compound  space group  functional  result
orthorhombic ordered KI₀.₅Br₀.₅  Pmmn  r2SCAN+rVV10 shifted to the HSE06 gap  n∞ 1.67; optical permittivity ε_opt 2.80; optical constant n at 589 nm 1.71; birefringence Δn at long wavelengths 0.002; double refraction for 589 nm light 0.002; Abbe number 31
monoclinic ordered GaTeI₀.₅Cl₀.₅  Cm  r2SCAN+rVV10 shifted to the HSE06 gap  n∞ 2.38; optical permittivity ε_opt 5.68; optical constant n at 589 nm 2.61; birefringence Δn at long wavelengths 0.169; double refraction for 589 nm light 0.314; optical absorption edge at 1 μm⁻¹ (direct transitions only) 2.11 eV
rhombohedral ZnC₂S₂O₆F₆  R-3  r2SCAN+rVV10 shifted to the HSE06 gap  n∞ 1.54; optical permittivity ε_opt 2.36; optical constant n at 589 nm 1.55; birefringence Δn at long wavelengths 0.048; double refraction for 589 nm light 0.049; Abbe number 81
PbIn2Cl4  Pbam  r2SCAN shifted to the HSE06 gap + spin-orbit coupling  n∞ 2.16; optical permittivity ε_opt 4.65; optical constant n at 589 nm 2.30; birefringence Δn at long wavelengths 0.049; double refraction for 589 nm light 0.080; optical absorption edge at 1 μm⁻¹ (direct transitions only) 2.80 eV